r²SCAN gives a neutral Ir-on-Zn antisite (next to 4 Au, 2 Ir and 6 Zn) in IrAu2Zn5 (C2/m) (32-atom cell) a mean outward shift of the defect site's first shell of neighbours of -0.001 Å and a largest shift of a host atom of 0.170 Å.
SevenNet-l3i5 (machine-learned potential) predicts that RbMn5S8 (No. 12) has a shear modulus (Hill average) of 20.77 GPa, a Young's modulus (Hill average) of 36.18 GPa, a highest zone-centre vibration of the computed cell of 320.9 cm⁻¹, a Poisson's ratio (Hill average) of -0.129, a longitudinal speed of sound in a polycrystal of 3.058 km/s and a transverse speed of sound in a polycrystal of 2.283 km/s.
MACE-MPA-0 (machine-learned potential) predicts that CaRh2GaGe (No. 107) has a shear modulus (Hill average) of 39.11 GPa, a Young's modulus (Hill average) of 100.7 GPa, an elastic constant C11 of 128.5 GPa, an elastic constant C12 of 56.46 GPa, an elastic constant C13 of 56.85 GPa and an elastic constant C33 of 114.3 GPa.
PET-OMat-S (machine-learned potential) predicts that the (1 0 0) face of Ta2Ni3 (No. 129) (6.3 Å film) has a surface energy of 2.8 J/m².